Calculated properties

cubic perovskite BaRuO3 (Pm-3m), at 6 GPa; HSEsol; largest spin moment on one atom: 1.084 μB
tetragonal HgMnS<sub>2</sub> (P-4m2); RPBE (remark: not the ground state); largest spin moment on one atom: 4.235 μB
monoclinic Co<sub>2</sub>CaSi<sub>4</sub>O<sub>12</sub> (C2); r²SCAN+rVV10 (remark: doubtful: differences from other cells or methods may come from unequal k-meshes, smearings or other settings); largest spin moment on one atom: 3.031 μB
monoclinic CrV<sub>2</sub>O<sub>3</sub>F<sub>6</sub> (Cc); r2SCAN meta-GGA; largest spin moment on one atom: 2.790 μB
rhombohedral Mn<sub>4</sub>CuO<sub>8</sub> (R-3m), on the lattice of LiMn4O8; DFT (PBEsol); largest spin moment on one atom: 2.737 μB
orthorhombic NiRu<sub>2</sub>Ca<sub>3</sub>O<sub>9</sub> (Cmcm); PBE+U; largest spin moment on one atom: 1.700 μB
orthorhombic CrTlLi<sub>4</sub>O<sub>4</sub> (Fmm2); r2SCAN meta-GGA; largest spin moment on one atom: 2.870 μB
rhombohedral Ni<sub>3</sub>Fe<sub>2</sub>LiO<sub>8</sub> (R3m); PBE+U; largest spin moment on one atom: 4.190 μB